Task: estimate the r2SCAN meta-GGA result for double perovskite Ca2InSbO6.
Answer: ρ 5.49 g cm⁻³, ΔE vs. competing phases -28 meV/atom and crystal binding energy relative to isolated atoms 5.06 eV per atom

Q: What does r2SCAN meta-GGA give for ScPtIn (P-62m)?
A: The bulk resistivity at room temperature is 50.5 uOhm cm.